First-principles data

## Zr3SiO8 (#121), substitutional sulfur on the oxygen site (4-fold site), site fraction 1/32
HSE06 results
calculated maximum gap around the Fermi energy: 4.562 eV
calculated energy gap between occupied and unoccupied states: 4.562 eV